compound & case & theory & remark & C_Q(¹⁷O) [MHz] \\
\hline
InGaZnO$_4$ (amorphous, low density, 4.75 g/cm³) & O atom (bonded to 1 In, 1 Ga and 1 Zn at 1.80 to 2.02 Å), pristine structure from quench run 5 & r²SCAN with semicore states & such values missed their lab check; a learned potential made the glass & 4.59 \\